Computed values

We ran r2SCAN+rVV10 on Li-Hf co-doped wurtzite AlN with 8.33% Li and 16.7% Hf on the cation sites (stress-free, one quasi-random Al36Hf8Li4N48 cell, single domain) (remark: not checked against measurements) and found that its e33 is 2.38 C m⁻², its e31 is -0.63 C m⁻², its e15 is -0.37 C m⁻² and its e31,eff of a substrate-clamped thin film is -1.85 C m⁻². We ran PBE0-D3(BJ) on r2SCAN+rVV10 geometries on the reaction Si-O + H2 → Si-H + H-O of one molecule with one Si-O bond in amorphous SiOCN with 11% H (modelled as Si40O40N18C10H14) (at one 1.62 Å bond picked as typical, with the attacked Si bonded to 3 O and 1 N, and the leaving O to 2 Si at an angle of 120° to the bond) (remark: the same calculation in r2SCAN+rVV10 missed its lab check on reaction energies; the glass is a bond-switching model; the attacked bond doesn't fully break) and found that its ΔEr with respect to the isolated gas molecule and the empty glass host (exothermic if < 0) is 1.49 eV. We ran r2SCAN-D4//ωB97X-D3(BJ) on gaseous Nb(NH2) (name: amidoniobium) (remark: the triplet is spin-contaminated, so the true gap may differ much) and found that its spin-state splitting E_triplet − E_quintet (no ZPE) is 0.50 eV. We ran HISS on interstitial H near the interface of pseudomorphic Al0.25Ga0.75N on GaN(0001) (0.1 Å into the Al0.25Ga0.75N from interface 2, the N face, (000-1), of GaN against Al0.25Ga0.75N, bonded to 1 Ga + 1 N at charge +1, bonded to 1 Al + 2 Ga at charge -1) (remark: one site in one model; its depth differs with its charge; the same calculation in HSE06 missed its lab check) and found that its effective U for charge state 0 is -1.92 eV. We ran r2SCAN + Boltzmann transport with a constant mean free path on Nb7P4 [C2/m] (r2SCAN structure, axes b < c < a) (remark: this method missed its lab check) and found that its ordinary ⟨RH⟩ (295 K, B → 0, orientation average) is -2.86 ×10⁻¹⁰ m³/C. When a Ga atom (bonded to 4 O; 3.85 Å from the defect) at an O vacancy (charge 0; the missing O was bonded to 1 In and 3 Zn; nearest metals Zn at 1.5 Å, Zn at 1.7 Å, In at 1.9 Å, Zn at 2.5 Å and Zn at 3.6 Å) in amorphous In-Ga-Zn-O (In:Ga:Zn = 1:1:4) is calculated with HSE06 on r2SCAN geometries (remark: such values missed their lab check; a learned potential made the glass), the ⁷¹Ga quadrupolar coupling constant C_Q is -17.0 MHz. When Cl migration by the interstitial mechanism in β-Ga2O3 [C2/m] (path: the lowest for long-range travel along one line, charge -1) is calculated with DFT-r2SCAN (remark: a rival form or path lies close; not checked against measurements), the Em(ΔV/V0 = -1.5%, hydrostatic strain) is 0.208 eV, the Em(ΔV/V0 = +1.5%, hydrostatic strain) is 0.207 eV, the activation energy for migration under -2% biaxial strain in the (001) plane is 0.256 eV, the activation energy for migration under +2% biaxial strain in the (001) plane is 0.180 eV, the diffusion barrier under uniaxial [100] loading, strain -1% is 0.182 eV and the diffusion barrier under uniaxial [100] loading, strain +1% is 0.235 eV. When the band of the rock of GeH2 bonded to two Si (one mode per cell) at the reacting site before the step H* + H* → H2(g) (with one atom from each of two neighbouring top atoms that aren't dimerised (GeH-H and GeH-H); each site atom also has an outer H) on H-covered Si(001)-2×1 (2.4 nm² cell) is calculated with rev-vdW-DF2 (remark: not checked against measurements; less sure, as it couples to atoms that were held), the infrared band strength per cell for out-of-plane polarisation is 0.1 km/mol.